Si(111) surface with each topmost Si atom bonded to one H atom, etch step (*Si)3Si• + F2(g) → (*Si)3SiF + F(g) (the dangling bond taking F from F2), 1.15 nm² cell
functional: r²SCAN+rVV10
remark: this method missed its lab check on barriers; no saddle was found; semilocal DFT tends to lower or remove radicals' barriers
forward barrier from the starting geometry of the path: 0.00 eV

hydroxylated α-cristobalite SiO<sub>2</sub>(101) (4.9 OH/nm², single silanols), etch step (*O)3Si(CF3) + HF(g) + H2O(g) → (*O)2SiF(CF3) + *OH + H2O(g) (HF breaking the Si-O back bond, with H2O as the proton's relay), 1.63 nm² cell
functional: RPBE//r²SCAN+rVV10
remark: r2SCAN+rVV10 missed its lab check on barriers; a lower path may exist; the saddle may be that of another motion
energy barrier from the adsorbed reactants to the transition state: 1.98 eV
barrier height relative to the separated reactants: 1.18 eV

amorphous Si3N4 with 4.3 NH2 and 4.3 NH per nm², reaction N-H* + Ru(EtCp)(dmpd) → N-Ru(dmpd)* + EtCpH (Ru(EtCp)(dmpd) = (2,4-dimethylpentadienyl)(ethylcyclopentadienyl)ruthenium), 1.16 nm² cell
functional: rev-vdW-DF2//r²SCAN+rVV10
remark: r2SCAN+rVV10 missed its lab check on barriers; crowded by its periodic images; its edge-sharing tetrahedra may be unusually reactive; one patch of a glass that a learned potential made; the slab has a lower form
E<sub>a</sub> from the adsorbed state: 2.00 eV
TS energy relative to separated reactants: 1.17 eV

amorphous Al2O3 with 7.2 OH per nm², reaction OH* + PhPO3H2 → C6H6O3P* + H2O (PhPO3H2 = phenylphosphonic acid), 1.11 nm² cell
functional: optB88-vdW//r²SCAN+rVV10
remark: r2SCAN+rVV10 missed its lab check on barriers; includes a surface proton's move; one patch of a glass that a learned potential made; the slab has a lower form
E<sub>a</sub> from the adsorbed state: 0.44 eV

dimerized (100) face of Si<sub>0.5</sub>Ge<sub>0.5</sub> (2×1 reconstruction, every dimer atom singly H-terminated), reaction Si-H* + aniline → Si-NHPh* + H2, 1.22 nm² cell
functional: ωB97M-V//r²SCAN+rVV10
remark: r2SCAN+rVV10 missed its lab check on barriers; one random arrangement of the alloy
E<sub>a</sub> from the adsorbed state: 1.82 eV
TS energy relative to separated reactants: 1.33 eV